DFT results

Compound  Space group  Theory  Remark  Average distance from the Co site to its 4 nearest neighbors [angstrom]
Be5CoO6  Cm, No. 8  LDA  not the ground state  1.875